DFT results

formula	method	remark	log10 of the high-pressure rate constant in s⁻¹ (200 °C)	log10 of the high-pressure rate constant in s⁻¹ (300 °C)	log10 of the high-pressure rate constant in s⁻¹ (400 °C)
the gas-phase reaction Sb(OiPr)3 → SbH(OiPr)2 + Me2CO	transition-state theory on r2SCAN-D4//PBE0-D3(BJ)	not checked against measurements	-3.6	-0.6	1.5